DFT results

crystal  system  functional  remark  result
Co/Si-terminated B20 CoSi(100) with a flat, clean surface  cut with its top layer 0.87 Å above the next (Co/Si) layer, primitive surface cell  LAK + Boltzmann transport  the same calculation in r2SCAN missed its lab check on pure metals; leaves out conduction by topological surface states  non-specularity 1 − p of electron scattering (0 if specular) 0.151; (ρ_film − ρ_0)·t/2 for a thick film with two identical surfaces, averaged over current directions 35.31 μΩ cm nm; surface-scattering resistivity × thickness per surface of a thick film, for transport along the more conductive of two perpendicular surface axes 32.52 μΩ cm nm; thick-film (ρ − ρ_bulk)·d per surface for current along the more resistive of two perpendicular in-plane axes 38.10 μΩ cm nm; complement of the specularity parameter, 1 - p, before structural relaxation (0 for specular scattering) 0.146; surface-scattering contribution to the resistivity–thickness product per surface, thick-film limit, for fully diffuse scattering (p = 0) 233.33 μΩ cm nm
elemental silicon  F interstitial, charge -1, Td symmetry, atom: the defect's F, with 10 Si as neighbours  RPBE at r2SCAN's lattice  may depend on the cell's size and k-points  ω_E (stiffest axis, all other atoms clamped) 186 1/cm
InMe3 adsorbed on amorphous SiO2 with 4.1 OH per nm²  molecular adsorption, coverage 0.69 nm⁻²  HSE06-D3//r2SCAN+rVV10  the same calculation in r2SCAN+rVV10 missed its lab check; one small patch, and a learned potential made the glass; the surface is metastable, as it has a lower form  electronic adsorption energy ΔE_ads, exothermic negative -0.80 eV
ethylenediamine-assisted hydrolysis of the Si–Si bond in the silicon cluster model Si(SiH₃)₂(OH)-SiH₃ in aqueous solution  3 additional explicit water molecules, 1 M etchant, associative mechanism  PBE0-D3(BJ)/SMD//B3LYP-D4  this method missed its lab check  activation free energy at 25 °C (largest rise from the reactants or any earlier minimum) 45.1 kJ mol⁻¹; base-10 logarithm of the per-bond Eyring rate in s⁻¹ at 25 °C and an etchant concentration of 1 mol L⁻¹ 4.9